Computed values

Within r2SCAN+rVV10, Ba₄Zn₃Ga intermetallic [#25] is found to have a ΔEf of -0.26 eV atom⁻¹.
Within HSE06 hybrid DFT, rhombohedral NdAl₃(BO₃)₄ is found to have a ΔEf of -2.94 eV atom⁻¹.
BeHgGe2As4 [I-4] was studied in r2SCAN meta-GGA, where its ΔEf equals -0.09 eV atom⁻¹.
Within HSE06 hybrid DFT, NaV2O4 [Pmmn] is found to have a ΔEf of -2.52 eV atom⁻¹.
Within r2SCAN+rVV10, Y₆ZrO₁₂ (yttrium zirconium oxide) [#148] is found to have a ΔEf of -3.64 eV atom⁻¹.
Within r2SCAN meta-GGA, HfW3N4 [Pm-3m] is found to have a ΔEf of -0.27 eV atom⁻¹.
Ga₄Cr₂O₉ (gallium chromium oxide) [#165] was studied in r2SCAN+U, where its ΔEf equals -2.22 eV atom⁻¹.
Within r2SCAN meta-GGA, Co₃Sn₇ intermetallic [#229] is found to have a ΔEf of 0.12 eV atom⁻¹.
YAlSe₃ (yttrium aluminum selenide) [#14] was studied in r2SCAN meta-GGA, where its ΔEf equals -1.55 eV atom⁻¹.
Bi24Nb2O41 [P222] was studied in DFT (PBEsol), where its ΔEf equals -1.39 eV atom⁻¹.
Rb2Hg(TeO3)2 [R-3m] was studied in HSE06 hybrid DFT, where its ΔEf equals -1.10 eV atom⁻¹.
Bi3InS6 [P21/m] was studied in optB86b-vdW, where its ΔEf equals -0.44 eV atom⁻¹.
Within HSE06 hybrid DFT, Al2SbP [I-42d] is found to have a ΔEf of -0.47 eV atom⁻¹.
Within HSE06+D3, alpha-PtO₂ [#186] is found to have a ΔEf of -0.36 eV atom⁻¹. When PtO2 (phase not stated) is measured, the formation enthalpy is -133.3 kJ/mol.
Na₂PbO₂ (sodium lead oxide) [#60] was studied in r2SCAN+rVV10, where its ΔEf equals -1.47 eV atom⁻¹.
Within r2SCAN meta-GGA, ZrMo₂Al₄ intermetallic [#139] is found to have a ΔEf of -0.41 eV atom⁻¹.
BiIn3Te2 [I4/mmm] was studied in r2SCAN+rVV10, where its ΔEf equals -0.28 eV atom⁻¹.
Within r2SCAN+U, ZnNiP₄O₁₂ [#15] is found to have a ΔEf of -2.27 eV atom⁻¹.
Within r2SCAN+U, CoCrO₄ (cobalt chromium oxide) [#63] is found to have a ΔEf of -1.59 eV atom⁻¹.
Within r2SCAN+U, Cu₅V₂O₁₀ (copper vanadium oxide) [#2] is found to have a ΔEf of -1.43 eV atom⁻¹.
Within r2SCAN meta-GGA, Sc2PdAl [P4/mmm] is found to have a ΔEf of -0.70 eV atom⁻¹.
Ti₃MoAl₂ intermetallic [#164] was studied in r2SCAN meta-GGA, where its ΔEf equals -0.42 eV atom⁻¹.
BaSm2CoO5 [Imm2] was studied in r2SCAN+U, where its ΔEf equals -3.08 eV atom⁻¹.
Within r2SCAN meta-GGA, In₂O(PO₄) [#2] is found to have a ΔEf of -2.10 eV atom⁻¹.
BaSrGa₄ intermetallic [#191] was studied in r2SCAN meta-GGA, where its ΔEf equals -0.59 eV atom⁻¹.
Within optB86b-vdW, HfTe4 [P4/mcc] is found to have a ΔEf of -0.50 eV atom⁻¹.
Within r2SCAN meta-GGA, CaZn intermetallic [#63] is found to have a ΔEf of -0.26 eV atom⁻¹.
Within r2SCAN+rVV10, Pt₆Cu₅Sn intermetallic [#71] is found to have a ΔEf of -0.27 eV atom⁻¹.
Mg2IrAl [F-43m] was studied in r2SCAN meta-GGA, where its ΔEf equals -0.44 eV atom⁻¹.
CaGa₂P₂ (calcium gallium phosphide) [#194] was studied in r2SCAN+rVV10, where its ΔEf equals -0.81 eV atom⁻¹.
BaMg₂P₂ (barium magnesium phosphide) [#164] was studied in r2SCAN meta-GGA, where its ΔEf equals -1.13 eV atom⁻¹.
Sr₂Ca₂Bi₂O (strontium calcium bismuth oxide) [#139] was studied in HSE06 hybrid DFT, where its ΔEf equals -1.66 eV atom⁻¹.